Calculated properties

## orthorhombic Ir5Nb2Ta2 (Immm, No. 71)
rVV10 results
remark: doubtful: it includes the strain energy of another functional's geometry
heat of formation: -0.49 eV atom⁻¹

## monoclinic F3Nb2O2 (C2/c, No. 15), (001) surface, 13.4 Å film
SOGGA results
remark: doubtful: it includes the strain energy of another functional's geometry
surface energy γ: 0.97 J m⁻²